OH-terminated anatase TiO2(001) (4.7 terminal OH nm⁻²), surface O atom (bonded to H and Ti, and to Ga of the adsorbate; donating an H bond to O; 0.1 Å below the adsorbate-free surface's top heavy atom) beside the adsorbed product of the step O-H* + GaMe3 → O-GaMe2* + CH4, coverage = 0.78/nm2
functional: r²SCAN+rVV10
remark: the real surface's full reconstruction is left out; the product may have lower forms
O–H bond length: 1.01 Å
O–Ti bond length: 1.86 Å
substrate–adsorbate bond distance d(O–Ga): 2.05 Å
H-bond distance between its own H and the accepting O atom: 1.53 Å

hydroxylated monoclinic HfO2(-111), with 2.3 terminal OH, 2.3 bridging OH and 2.3 H2O per nm², surface O atom (bonded to H and Hf, and to Zr of the adsorbate; 0.1 Å below the adsorbate-free surface's top heavy atom) beside the adsorbed product of the step O-H* + Zr(NMe2)4 → O-Zr(NMe2)3* + HNMe2, coverage 0.76 per nm²
functional: r²SCAN+rVV10
remark: the product may have lower forms
O–H bond length: 0.96 Å
O–Hf bond length: 2.16 Å
substrate–adsorbate bond distance d(O–Zr): 2.10 Å

bare (111) slab of bixbyite-phase In2O3, surface O atom (bonded to H and 3 In; 0.1 Å above the adsorbate-free surface's top heavy atom) beside reacted HF (split into F (on In) and H (on O)), coverage = 0.56/nm2
functional: r²SCAN+rVV10
remark: other products may be lower
O–H bond length: 0.96 Å
d_min(O–In): 2.30 Å
d_max(O–In): 2.33 Å

hydroxylated α-Al2O3(0001), with 15.3 bridging OH per nm², surface O atom (bonded to H and 2 Al, and to Zn of the adsorbate; 0.1 Å above the adsorbate-free surface's top heavy atom) beside the adsorbed product of the step O-H* + O-ZnEt* → (O)2Zn* + C2H6 (earlier: ZnEt2 binds at O-H and loses Et as C2H6), coverage 0.73 per nm²
functional: r²SCAN+rVV10
remark: the product may have lower forms
O–H bond length: 0.96 Å
d_min(O–Al): 1.87 Å
d_max(O–Al): 2.07 Å
substrate–adsorbate bond distance d(O–Zn): 1.93 Å

hydroxylated wurtzite ZnO(0001), with 5.6 bridging OH per nm², surface O atom (bonded to H and 2 Zn; accepting an H bond from O; 0.2 Å above the adsorbate-free surface's top heavy atom) beside the adsorbed product of the step O-H* + InEt3 → O-InEt2* + C2H6, coverage 0.92 per nm²
functional: r²SCAN+rVV10
remark: the slab has an unscreened polarization field; the product may have lower forms
O–H bond length: 0.96 Å
d_min(O–Zn): 2.06 Å
d_max(O–Zn): 2.08 Å
H···A distance as acceptor A in O–H···A: 2.05 Å

amorphous Ta2O5 surface at a coverage of 4.7 OH per nm², surface O atom (bonded to H and Ta, and to Al of the adsorbate; 0.8 Å below the adsorbate-free surface's top heavy atom) beside the adsorbed product of the step O-H* + O-AlMeCl* → (O)2AlCl* + CH4 (earlier: AlMe2Cl monomer binds at O-H and loses Me as CH4), coverage = 0.79/nm2
functional: r²SCAN+rVV10
remark: one small patch, and a learned potential made the glass; the surface is metastable, as it has a lower form; the product may have lower forms
O–H bond length: 0.96 Å
O–Ta bond length: 2.20 Å
substrate–adsorbate bond distance d(O–Al): 1.79 Å